Computed values

We ran HSE06 on r2SCAN geometries on a Zn atom (bonded to 4 O at 1.94 to 2.05 Å) in InGaZnO4 (amorphous, low density, 5.24 g/cm³) (defect-free, quenched sample 1) (remark: such values missed their lab check; a learned potential made the glass) and found that its quadrupole coupling C_Q of ⁶⁷Zn is 20.8 MHz.